Simulation summary

Calculations on the (100) facet of ZnVNb4Sb2 (#140) with r²SCAN yield a work function of 4.28 eV. With HSE, we obtain for Li2Cd2W2O9 (P-3c1) a ΔE_f of -1.91 eV/atom.